Calculated properties

monoclinic ordered SnS0.5Se0.5 [Cm] / GGA-PBEsol / atomic volume: 24.9 Å3/atom
monoclinic ordered Cd0.25Zn0.75Se0.5Te0.5 [Cm] / AM05 / directionally averaged hole effective mass (harmonic mean): 0.198 m_0